PBEsol run on CoNiMn2 in P4/mmm (remark: doubtful) finished: E_mix (ref. NiMn and CoMn, both Pm-3m) = 10.37 meV/atom